DFT results

Calculations on NiNa4O4 (space group P42/nmc, No. 137) with DFT-r2SCAN yield a volume of 15.6 A^3/atom.

Calculations on Ir3NiRe2 (space group P-62m, No. 189) with DFT-r2SCAN yield a volume of 13.7 A^3/atom.

Calculations on Be5Ni2N2 (space group Immm, No. 71) with DFT-PBE yield a volume of 8.2 A^3/atom.

Calculations on TlFeO2 (space group R32) with DFT-r2SCAN yield a volume of 16.0 A^3/atom.

Calculations on Gd8O5N4H2 (space group R3m) with DFT-r2SCAN yield a volume of 14.7 A^3/atom.

With HSE06+D3, we obtain for HgAg3AsO4 (space group P1, No. 1) a volume of 15.1 A^3/atom.

Calculations on CoLaH6 (space group R-3m, No. 166) with DFT-r2SCAN yield a volume of 8.4 A^3/atom.

With DFT-r2SCAN, we obtain for Ga3Ir (space group P42/mnm, No. 136) a volume of 17.6 A^3/atom.